Simulation summary

We ran rev-vdW-DF2 on the band of the Si-O stretch of OH bonded to Ga and Si (mixed with the Si-O stretch of OH bonded to Hf and Si; one mode per cell) at the reacting site after the step Ga-O-H* + HfCl4 → Ga-O-HfCl3* + HCl (earlier: GaMe3 binds at O-H and loses Me as CH4, then H2O replaces the grafted group's Me with OH, releasing CH4 (twice)) on α-cristobalite SiO<sub>2</sub>(101) surface with 4.9 single silanol groups per nm² (lateral cell size 1.6 nm²) (remark: the product may have lower forms) and found that its mean bond distance of the stretching bonds is 1.688 angstrom.
We ran rev-vdW-DF2 on the band of the Si-H stretch of SiH3 bonded to O (the highest in wavenumber of 3 such; one mode per cell) at the reacting site before the step O-SiH3* + H2O → O-SiH2(OH)* + H2 (earlier: SiH3(NiPr2) binds at O-H and loses NiPr2 as HNiPr2) on OH-terminated amorphous InGaZnO<sub>4</sub> (6.9 OH nm⁻²) (lateral cell size 1.2 nm²) (remark: one small patch, and a learned potential made the glass) and found that its mean bond distance of the stretching bonds is 1.491 angstrom.
We ran rev-vdW-DF2 on the band of the N-H stretch of hydrogen-bonded NH2 bonded to Hf and Si (one mode per cell) at the reacting site after the step N-H* + HfCl4 → N-HfCl3* + HCl on β-Si3N4(0001) with 6.0 NH2 and 6.0 NH per nm² (1.5 nm² cell) (remark: the product may have lower forms) and found that its mean bond distance of the stretching bonds is 1.036 angstrom.